First-principles data

Ca2V3O8 in C2/m; r²SCAN+U; F_vib(50 K): 70 meV per atom; F_vib(100 K): 69 meV per atom; F_vib(200 K): 61 meV per atom; F_vib(298 K): 47 meV per atom; F_vib(600 K): -32 meV per atom; F_vib(1000 K): -192 meV per atom
YBi2InO6 in P21/c; DFT (r2SCAN); F_vib(50 K): 50 meV per atom; F_vib(100 K): 47 meV per atom; F_vib(200 K): 33 meV per atom; F_vib(298 K): 11 meV per atom; F_vib(600 K): -97 meV per atom; F_vib(1000 K): -298 meV per atom
bridgmanite (magnesium metasilicate) in Pnma; DFT (r2SCAN); F_vib(50 K): 90 meV per atom; F_vib(100 K): 90 meV per atom; F_vib(200 K): 86 meV per atom; F_vib(298 K): 78 meV per atom; F_vib(600 K): 19 meV per atom; F_vib(1000 K): -110 meV per atom
Aurivillius-phase lead bismuth niobate in Cmc21; DFT (r2SCAN); F_vib(50 K): 56 meV per atom; F_vib(100 K): 53 meV per atom; F_vib(200 K): 39 meV per atom; F_vib(298 K): 17 meV per atom; F_vib(600 K): -88 meV per atom; F_vib(1000 K): -284 meV per atom
Na2AuBi in Cmcm; r²SCAN+rVV10; F_vib(50 K): 17 meV per atom; F_vib(100 K): 8 meV per atom; F_vib(200 K): -24 meV per atom; F_vib(298 K): -68 meV per atom; F_vib(600 K): -246 meV per atom; F_vib(1000 K): -543 meV per atom
Ca4SiN4 in P21/c; DFT (r2SCAN); F_vib(50 K): 67 meV per atom; F_vib(100 K): 65 meV per atom; F_vib(200 K): 57 meV per atom; F_vib(298 K): 42 meV per atom; F_vib(600 K): -42 meV per atom; F_vib(1000 K): -209 meV per atom
LaAg2O4 in C2/c; DFT (r2SCAN); F_vib(50 K): 53 meV per atom; F_vib(100 K): 50 meV per atom; F_vib(200 K): 38 meV per atom; F_vib(298 K): 17 meV per atom; F_vib(600 K): -85 meV per atom; F_vib(1000 K): -278 meV per atom
wurtzite zinc monoselenide in P63mc; DFT (r2SCAN); F_vib(50 K): 28 meV per atom; F_vib(100 K): 23 meV per atom; F_vib(200 K): 2 meV per atom; F_vib(298 K): -30 meV per atom; F_vib(600 K): -173 meV per atom; F_vib(1000 K): -421 meV per atom
SrGeOSe2 in P212121; DFT (r2SCAN); F_vib(50 K): 39 meV per atom; F_vib(100 K): 34 meV per atom; F_vib(200 K): 13 meV per atom; F_vib(298 K): -17 meV per atom; F_vib(600 K): -152 meV per atom; F_vib(1000 K): -388 meV per atom
Ba2Cd2Sb3 in C2/m; r²SCAN+rVV10; F_vib(50 K): 16 meV per atom; F_vib(100 K): 7 meV per atom; F_vib(200 K): -25 meV per atom; F_vib(298 K): -68 meV per atom; F_vib(600 K): -247 meV per atom; F_vib(1000 K): -544 meV per atom
clathrate-I Ba4Au3Si20; DFT (r2SCAN); F_vib(50 K): 44 meV per atom; F_vib(100 K): 40 meV per atom; F_vib(200 K): 25 meV per atom; F_vib(298 K): 0.0 meV per atom; F_vib(600 K): -117 meV per atom; F_vib(1000 K): -329 meV per atom
BaInAlTe4 in P4/nbm; r²SCAN+rVV10; F_vib(50 K): 21 meV per atom; F_vib(100 K): 13 meV per atom; F_vib(200 K): -16 meV per atom; F_vib(298 K): -57 meV per atom; F_vib(600 K): -225 meV per atom; F_vib(1000 K): -508 meV per atom
Cr5SnSe8 in Cm; DFT (r2SCAN); F_vib(50 K): 29 meV per atom; F_vib(100 K): 25 meV per atom; F_vib(200 K): 4 meV per atom; F_vib(298 K): -28 meV per atom; F_vib(600 K): -167 meV per atom; F_vib(1000 K): -412 meV per atom
palladium(II) disulfate (PdS2O7) in P21/c; DFT (r2SCAN); F_vib(50 K): 94 meV per atom; F_vib(100 K): 92 meV per atom; F_vib(200 K): 83 meV per atom; F_vib(298 K): 67 meV per atom; F_vib(600 K): -12 meV per atom; F_vib(1000 K): -167 meV per atom
MgVF4 in Cmmm; r²SCAN+U; F_vib(50 K): 57 meV per atom; F_vib(100 K): 56 meV per atom; F_vib(200 K): 47 meV per atom; F_vib(298 K): 29 meV per atom; F_vib(600 K): -62 meV per atom; F_vib(1000 K): -239 meV per atom
CoMn4O8 in C2/m; r²SCAN+U; F_vib(50 K): 75 meV per atom; F_vib(100 K): 74 meV per atom; F_vib(200 K): 68 meV per atom; F_vib(298 K): 56 meV per atom; F_vib(600 K): -17 meV per atom; F_vib(1000 K): -167 meV per atom
ZrS2 in P63mc; r²SCAN+rVV10; F_vib(50 K): 40 meV per atom; F_vib(100 K): 38 meV per atom; F_vib(200 K): 23 meV per atom; F_vib(298 K): -1 meV per atom; F_vib(600 K): -116 meV per atom; F_vib(1000 K): -328 meV per atom
scheelite-type potassium tetraoxorhenate(VII); DFT (r2SCAN); F_vib(50 K): 66 meV per atom; F_vib(100 K): 62 meV per atom; F_vib(200 K): 46 meV per atom; F_vib(298 K): 22 meV per atom; F_vib(600 K): -87 meV per atom; F_vib(1000 K): -286 meV per atom
RbAuF6 in R-3; DFT (r2SCAN); F_vib(50 K): 49 meV per atom; F_vib(100 K): 44 meV per atom; F_vib(200 K): 26 meV per atom; F_vib(298 K): -1 meV per atom; F_vib(600 K): -123 meV per atom; F_vib(1000 K): -342 meV per atom
CuAu2F8 in P21/c; DFT (r2SCAN); F_vib(50 K): 51 meV per atom; F_vib(100 K): 47 meV per atom; F_vib(200 K): 32 meV per atom; F_vib(298 K): 9 meV per atom; F_vib(600 K): -103 meV per atom; F_vib(1000 K): -308 meV per atom
Bi2MnSnO6 in R3; r²SCAN+U; F_vib(50 K): 53 meV per atom; F_vib(100 K): 50 meV per atom; F_vib(200 K): 37 meV per atom; F_vib(298 K): 15 meV per atom; F_vib(600 K): -90 meV per atom; F_vib(1000 K): -286 meV per atom
K6InTe4Cl in P63mc; r²SCAN+rVV10; F_vib(50 K): 16 meV per atom; F_vib(100 K): 8 meV per atom; F_vib(200 K): -23 meV per atom; F_vib(298 K): -66 meV per atom; F_vib(600 K): -243 meV per atom; F_vib(1000 K): -537 meV per atom
NaTmGeO4 in Pnma; DFT (r2SCAN); F_vib(50 K): 65 meV per atom; F_vib(100 K): 63 meV per atom; F_vib(200 K): 53 meV per atom; F_vib(298 K): 35 meV per atom; F_vib(600 K): -56 meV per atom; F_vib(1000 K): -231 meV per atom
Zr5Ga3 in P63/mcm; DFT (r2SCAN); F_vib(50 K): 27 meV per atom; F_vib(100 K): 24 meV per atom; F_vib(200 K): 3 meV per atom; F_vib(298 K): -28 meV per atom; F_vib(600 K): -168 meV per atom; F_vib(1000 K): -413 meV per atom